LaCuZn2Al in Imm2 by PET-OMat-S (machine-learned potential) → shear modulus (Hill average) 20.08 GPa, Young's modulus (Hill average) 55.01 GPa, Poisson's ratio (Hill average) 0.370, longitudinal speed of sound in a polycrystal 3.966 km/s, transverse speed of sound in a polycrystal 1.801 km/s, elastic Debye temperature 225.3 K